DFT results

melt-quenched amorphous InGaZnO4 (quench rate 270 K/ps), O atom (bonded to 1 In, 1 Ga and 1 Zn at 1.83 to 2.08 Å), defect-free, melt-quenched sample 1 by r2SCAN with semicore states (remark: such values missed their lab check; a learned potential made the glass) → NQCC C_Q for ¹⁷O 4.80 MHz